Simulation summary

Crystal, Symmetry, Case, Method, Remark, Result
"methylated amorphous SiO2 (a model of SiOCH), with 2.8 Si-CH3 and 1.4 OH per nm²", -, "reaction O-H* + BuCN → O-(BuCN·H)* (BuCN = pentanenitrile), 1.45 nm² cell, gas at 10 Pa", transition-state theory on HSE06-D3(BJ)//r2SCAN+rVV10, "r2SCAN+rVV10 missed its lab check on sticking probabilities; one patch of a glass that a learned potential made; the product can fall back, so it assumes a further step that takes 1 s; the slab may have a lower form", "log10 of the site-normalized net reaction rate in s⁻¹ at 150 °C, with competing channels neglected -16.5; log10 of the site-normalized net reaction rate in s⁻¹ at 250 °C, with competing channels neglected -13.6; log10 of the site-normalized net reaction rate in s⁻¹ at 350 °C, with competing channels neglected -11.5; log10 of the site-normalized net reaction rate in s⁻¹ at 450 °C, with competing channels neglected -10.3"
GaInZnO4, R3m, "N on the O site (N_O), ordered model, (3 Ga + 1 Zn)-coordinated O site, neutral, 1 unpaired electron, 1e20 defects/cm³, 300 K, relaxation-time approximation", r2SCAN + T-matrix and Boltzmann transport, "this method missed its lab check; leaves out scattering by the defect's spin or reorientation; the real, disordered material conducts heat much less well", 50% accumulation frequency of the lattice thermal conductivity 1.7 THz; phonon mean free path at 50% cumulative thermal conductivity 170 nm
As substituting for Si at the Σ5 (210)[001] symmetric tilt grain boundary in diamond-cubic Si, -, "substituting on the most compressed Si site, charge +1, one solute atom per 0.99 nm²", DFT (r2SCAN), not checked against measurements; no finite-size charge correction, segregation energy ΔE_seg from a bulk Si substitutional site (negative if bound) -0.06 eV
monoclinic ZrO2, -, "Hf on the Zr site (Hf_Zr), lowest-energy structure taken separately for each charge", hybrid DFT (HSE06), not checked against measurements, "change in defect formation energy at -1.5% volumetric strain under hydrostatic deformation, charge state 0 -8 meV; change in defect formation energy at +1.5% volumetric strain under hydrostatic deformation, charge state 0 9 meV; strain-induced shift in formation energy under -2% in-plane biaxial strain on (001), charge state q = 0 -13 meV; strain-induced shift in formation energy under +2% in-plane biaxial strain on (001), charge state q = 0 17 meV; change in defect formation energy at -1% strain under uniaxial stress along [100], charge state 0 -2 meV; change in defect formation energy at +1% strain under uniaxial stress along [100], charge state 0 3 meV"
clean (0001) surface of ruthenium, -, "surface Ru atom (bonded to H and 9 Ru; level with the adsorbate-free surface's top heavy atom; one of 4 alike) beside reacted H2S (split into S (on Ru) and 2 × H (on Ru)), 0.99 nm⁻² coverage", RPBE ΔSCF on r2SCAN+rVV10 geometries, other products may be lower, Ru 3d5/2 core-level binding energy relative to E_F (calibrated against one experimental peak) 279.70 eV; XPS chemical shift of Ru 3d5/2 from the substrate component -0.29 eV
non-crystalline HfO2 with 6.7 surface OH groups per square nanometer, -, "(cyclopentadienyl)tris(dimethylamido)hafnium adsorbed on a full inhibitor layer of methanethiol (bound by MeSH + OH* → CH3S* + H2O; 3.3 per nm²), A = 1.19 nm², P = 10 Pa", transition-state theory on r2SCAN+rVV10, not checked against measurements; one patch of a glass that a learned potential made; with estimated vibrations, "log10 of the equilibrium fractional coverage of the molecular (non-dissociated) precursor state at 250 °C, ignoring its reactions -6.3"
interstitial H near the interface of amorphous ZrO2 on amorphous SiO2, -, "0.8 Å into the amorphous SiO2 from interface 1, bonded to 1 O at charge +1, bonded to 1 Zr at charge -1, Fermi level at the VBM of amorphous ZrO2, against H2 molecules", hybrid DFT (HSE06), "one site in one model; the H stays a proton, with its electrons on the stack's own atoms; not converged with the cell's size; not checked against measurements", ΔH_f (q = 0) 1.53 eV